DFT-LDA run on BSe (P-3m1), sheet, 2 layers finished: calculated Eg (direct) = 2.928 eV
optB86b-vdW run on IrSnSe4 (C2/m), sheet, 2 layers finished: WF = 5.82 eV
HSE run on GeTe (P3m1, #156), two-dimensional structure, 2 layers thick (remark: doubtful) finished: ionization potential = 5.28 eV
PET-OMat-S (machine-learned potential) run on CaAgGe2 (P21/m) finished: Voigt–Reuss–Hill shear modulus = 22.17 GPa, Young's modulus (Voigt–Reuss–Hill average) = 58.52 GPa, VRH Poisson's ratio = 0.320, speed of sound (longitudinal, polycrystalline) = 3.880 km s⁻¹, speed of sound (shear waves, polycrystal) = 1.998 km s⁻¹, Debye characteristic temperature from elastic data = 238.0 K
HSE run on A15 Nb3Ir, Pt substitutional on Ir (Pt_Ir), substituted fraction x = 1/8 finished: N(E) within ~0.4 eV of EF = 0.548 states/eV per atom
HSE run on InAl3As4 (Pmm2), Sn substituting for Al (site 2 of 2), 1 in 12 finished: calculated width of the largest electronic gap close to EF = 1.514 eV, calculated E_LUMO − E_HOMO = 0.000 eV
DFT-LDA run on Ru2NiB2 (P4/mbm, #127) finished: N(E) within ~0.4 eV of EF = 0.648 states/eV per atom
HSE run on Nb6InS8 (P3, #143), neutral interstitial S (S_i), supercell size: 30 atoms (remark: doubtful: the average over energy may be far from the value at the Fermi level itself, and can even change the other way) finished: N(E) within ~0.4 eV of EF = 0.118 states/eV per atom
DFT-LDA run on hexagonal ZrO, (10-11) facet, d_slab = 5.2 Å finished: calculated E_gap = 0.00 eV
r²SCAN run on HfCo6Zn5, film, in (010) orientation,, ≈12-Å-thick layer, film plane {110} in the underlying cubic frame, outermost Zn exchanged for Li (remark: doubtful: the run may have ended in a false, metastable or unconverged electronic or spin state) finished: N(E) within ~0.2 eV of EF = 0.699 states/eV per atom, spin polarisation in the vicinity of the Fermi level = 5.61 %
r²SCAN run on IrNiSi4 (R-3m, #166), (11-20) facet, d_slab = 3.9 Å finished: WF = 4.76 eV
HSE run on Sc2Au2Zn3 (C2/m, #12), neutral Sc monovacancy (V_Sc), 28-atom supercell, elemental reference states (remark: doubtful: it includes the strain energy of another functional's geometry) finished: energy of formation = 2.84 eV
r²SCAN run on Ca5Ga2Al (Fmmm, #69), In substitutional on Ga (In_Ga), substituted fraction x = 1/8 finished: substitution energy = 0.14 eV
GGA-PBEsol run on Li3CeBi2 (P-3m1, #164), (10-10) facet, d_slab = 12.1 Å finished: magnetic moment per atom = 0.17 μB per atom
EAM (force field) run on Ag7Cu3 (P4/mmm, #123), (101) facet, d_slab = 8.5 Å finished: surface energy per unit area = 1.12 J/m²
GGA-PBEsol run on Co2PtNi2 (C2/m), (001) surface, 8.1 Å film finished: average nearest-neighbor distance = 2.418 Å, slab thickness between the outermost nuclei = 6.941 Å, shortest interatomic distance = 2.375 Å
r²SCAN run on InGa4Al2P7 (R3m, #160), neutral P monovacancy (V_P) (site 1 of 7), supercell size: 42 atoms finished: avg. 1NN radial relaxation around the defect (+ outward, − inward) = -0.217 Å, maximum host-atom displacement Δr_max = 0.752 Å
PBEsol+DMFT run on MgPt4Zn2Ge (P4/mmm, #123), Ni substitutional on Zn (Ni_Zn) (next to 4 Ge and 8 Pt), with 12.5% nickel finished: largest long-lived d-shell local moment in the paramagnetic state = 0.245 Bohr magnetons, maximum equal-time d-shell moment = 0.985 Bohr magnetons
r²SCAN run on RhPt2Sn4 (C2/m) finished: cell volume per atom = 20.9 Å³/atom
r²SCAN run on MnHg3Se4 (P-43m, #215) finished: cell parameter a = 6.107 Å
HSE run on ordered Ga0.25Al0.75Sb (Pmm2, #25) finished: calculated width of the largest electronic gap close to EF = 1.380 eV, calculated E_LUMO − E_HOMO = 1.380 eV
r2SCAN+SOC run on LaPt2Ge (Pnma, #62), (100) facet, d_slab = 7.6 Å finished: WF = 4.58 eV
r²SCAN run on La3AuAg3 (Imm2, #44), (100) facet, d_slab = 5.6 Å finished: N(E) within ~0.2 eV of EF = 0.786 states/eV per atom
HSE run on TaMoFe4 (P-3m1, #164) finished: magnetic moment per atom = 1.74 μB per atom